[DD-r²SCAN] theta-Al2O3, Al vacancy (V_Al), on the Al site with 4 O neighbours at a mean 1.77 Å, net spin 2 μB at charge -1 and 1 μB at charge -2, in a metastable form at charge -1 (remark: such values missed their lab check): relaxation energy (charge -1, from the geometry of charge -2) = 1.61 eV, Huang Rhys factor (charge -1, from the geometry of charge -2) = 23, effective phonon energy (charge -1, along the -1/-2 configuration coordinate) = 63 meV, relaxation energy (charge -2, from the geometry of charge -1) = 1.70 eV, Huang Rhys factor (charge -2, from the geometry of charge -1) = 23, effective phonon energy (charge -2, along the -1/-2 configuration coordinate) = 68 meV
[PBEsol on r²SCAN+rVV10 geometries] substrate-free ZrO2 film with a thickness of 6 cation layers, cut parallel to the (100) plane of the polar Pca21 crystal, polar axis c, 1×2 cell, bare, doped with 2 In for Zr and 1 O vacancy per 51 Å² cell, dopants in the outermost cation layer (remark: not checked against measurements; the doped film is only metastable): solution energy (taking up bixbyite In2O3 and giving off monoclinic ZrO2) = 0.192 eV per In, change on doping in the vacuum-level step (face near the dopants minus far face) = -0.01 eV
[DD-RSH-CAM] ordered Mg0.5Zn0.5Se (P-4m2, no. 115), Ca substitutional on Mg (Ca_Mg), an ordered alloy (remark: a charge may not be stable): highest stable charge = 2 e, lowest stable charge = 0.00 e
[r2SCAN] substitutional C at the Si site near the interface between SiO2 and the polar faces of 4H-SiC, 6.4 Å into the 4H-SiC from interface 2, the C face, (000-1), of 4H-SiC against SiO2 (remark: one site in one model; shallow levels aren't counted): stable charge across the gap of 4H-SiC = 0.00 e